First-principles data

N_O with added H near the a-Al2O3/a-InGaZn4O7 interface, 0.3 Å into the amorphous Al2O3 from interface 1 by HISS (remark: one site in one model; shallow levels aren't counted; includes a wider rearrangement of the stack; a more oxidized form may be more stable; a charge that is stable in HSE06 wasn't tried in r2SCAN) => most stable defect charge state with the Fermi energy at the amorphous InGaZn4O7 valence-band edge 6 e, q(E_F = E_CBM), a-InGaZn4O7 0.00 e